crystal  space group  theory  result  measured
Sb2O3  Pccn  DFT-r2SCAN  ΔH_f -1.4 eV atom⁻¹  formation enthalpy -165.4 kcal/mol, or -1.434 eV/atom (orthorhombic)
HfNiRuSi2  I-4m2, No. 119  r2SCAN+SOC  density of electronic states g(E) within roughly 0.2 eV on either side of the Fermi level 0.425 states/eV per atom  -